Computed values

We ran PET-OMAD-S (machine-learned potential) on Cl6 Cs2 Cu1 In1 (Fm$\bar{3}$m) (remark: without LO-TO splitting) and found that its maximum zone-center phonon frequency (no LO-TO splitting) is 246 1/cm.